ordered ZnS0.75Te0.25 (space group #156); PBEsol (remark: doubtful: the gap is so narrow that the bands may be inverted); hole mass (harmonic mean over directions) 0.237 m_e
Cd3SSeTe (space group #44); PBEsol; hole mass (harmonic mean over directions) 0.118 m_e
3R-tungsten(IV) sulfide, 2D sheet, 3 layers; PBE+rVV10L; hole mass (harmonic mean over directions) 0.779 m_e
monoclinic germanium monophosphide; rev-vdW-DF2; hole mass (harmonic mean over directions) 0.283 m_e